| compound | theory | remark | result |
|---|---|---|---|
| O-vacancy defect in amorphous InGaZnO4 | HSE06 (relaxed in HSE06) | a learned potential made the glass; not checked against measurements; the RPA puts such levels lower in energy; some of its traps are shallow in r2SCAN, and may ionise in a larger cell | standard deviation among sites of the thermodynamic charge transition level (+2/0) 0.32 eV; SD of the (+2/0) CTL over sites, with any downhill hop taken in both charge states 0.33 eV; σ of ε(+2/0) over sites, both charges on the same site 0.33 eV |
| V_O in a-In-Ga-Zn-O (In:Ga:Zn = 1:1:4) | HSE06 | a learned potential made the glass; not checked against measurements; the RPA puts such levels lower in energy; some of its traps are shallow in r2SCAN, and may ionise in a larger cell | standard deviation among sites of the thermodynamic charge transition level (+2/0) 0.36 eV; SD of the (+2/0) CTL over sites, with any downhill hop taken in both charge states 0.33 eV; σ of ε(+2/0) over sites, both charges on the same site 0.24 eV |
| H_i defect in amorphous In-Zn oxide, cation ratio In:Zn = 5:1 | r²SCAN | a learned potential made the glass; not checked against measurements; the RPA puts such levels lower in energy | standard deviation across defect sites of the +1/-1 thermodynamic transition level (non-hydride configurations excluded at charge -1) 0.20 eV |
| substitutional Cl at the O site in a-InGaZnO with In:Ga:Zn = 10:1:1 | r²SCAN | a learned potential made the glass; not checked against measurements; some sites trap no further electrons; some of its traps are shallow in r2SCAN, and may ionise in a larger cell | standard deviation among sites of the thermodynamic charge transition level (+1/-1) 0.46 eV |
| substitutional Cl at the O site in a-InGaZnO with In:Ga:Zn = 1:1:2 | HSE06 | a learned potential made the glass; not checked against measurements; some of its traps are shallow in r2SCAN, and may ionise in a larger cell | standard deviation among sites of the thermodynamic charge transition level (+1/-1) 0.45 eV |